Q: What does HSE06 (relaxed in HSE06) give for interstitial O in a-InGaZnO₄ cooled at a rate of 3 K ps⁻¹ (at a site where it rests at charge 0 as a peroxide ion, with O bonded to Zn at 2.08 Å, Ga at 2.20 Å, Zn at 2.21 Å, and O bonded to Ga at 1.93 Å, In at 2.20 Å) (remark: a learned potential made the glass; not checked against measurements, and a related check on crystals missed; one site in one model)?
A: The Ec − ε(0/−1) is 0.77 eV, the Ec − ε(−1/−2) is 0.72 eV, the ε(0/−2) − Ev is 1.82 eV, the ε(0/−1) − Ev is 1.80 eV and the ε(−1/−2) − Ev is 1.85 eV.

Q: What does DFT (PBEsol) give for indium as a solute on the (0001) face of hexagonal Ru [P6₃/mmc] (In adatom bound to the close-packed B-type step ({111}-like microfacet), one atom per 8.1 Å of step, unreconstructed stepped (011̄9) surface, alternating A- and B-type steps, average terrace width 10.5 Å)?
A: The height relative to the unrelaxed step edge is 0.14 angstrom, the lateral distance from the unrelaxed step edge (positive towards the lower terrace) is 2.37 angstrom and the d_min(In-Ru) is 2.79 angstrom.